Computed values

Nb2Si3C5 [P3m1, trigonal]
functional: rev-vdW-DF2
density of states within about 0.4 eV of the Fermi energy: 0.345 states/eV per atom

L12 Fe3Pt, Mn replacing Fe, sublattice concentration 1/24
functional: BEEF-vdW
density of states within about 0.4 eV of the Fermi energy: 1.127 states/eV per atom
spin polarization P close to the Fermi level: -40.65 %
total spin moment ms of the cell: 66.69 μB
largest atomic spin magnetic moment: 3.146 μB

TiWRh3Co3 [P-4m2, tetragonal]
functional: DFT (r2SCAN)
density of states within about 0.4 eV of the Fermi energy: 0.728 states/eV per atom

pentamagnesium digallide (Mg5Ga2) [C2/c, monoclinic], Zn replacing Ga, sublattice concentration 1/8
functional: hybrid DFT (HSE06)
density of states within about 0.4 eV of the Fermi energy: 0.296 states/eV per atom